First-principles data

When CaFe2F6 (space group P-31m) is calculated with r²SCAN, the calculated Eg is 1.00 eV.
We ran r2SCAN+rVV10 on manganese metagermanate ilmenite and found that its net magnetization is 0.00 μB/atom.
We ran r2SCAN+D4 on LuOF (lutetium oxyfluoride) (space group R-3m) and found that its formation energy is -4.18 eV atom⁻¹.
We ran r²SCAN on Hf3Ti5Al4 (space group P-3m1) and found that its formation energy is -0.34 eV atom⁻¹.
When K2MnCrSe4 (space group I-4) is calculated with PBE, the maximum local moment m_max is 3.87 μB, the spontaneous magnetization is 0.34 T, the spin polarization ratio at the Fermi energy (absolute value) is 100 % and the ferromagnetic stabilization energy relative to the lowest competing magnetic order is 9 meV per magnetic atom.
When LuFe3B2 (space group P6/mmm) is calculated with r²SCAN, the net magnetization is 0.79 μB/atom.
We ran r²SCAN on NaCa2ZrF8 (space group P4/mmm) and found that its formation energy is -3.85 eV atom⁻¹.
When MnRhO3 (space group Pna2_1) is calculated with r2SCAN+U, the crystal density is 6.79 g/cm3 and the energy above the convex hull of competing phases is 29 meV/atom.